First-principles data

## amorphous NbN (a-NbN), spin-degenerate, interatomic distances up to the covalent bond length sum rA + rB plus 0.45 Å
r2SCAN results
remark: a learned potential made the glass
average first-shell N-Nb distance: 2.19 angstrom
mean Nb–Nb separation of neighbouring atoms: 3.15 angstrom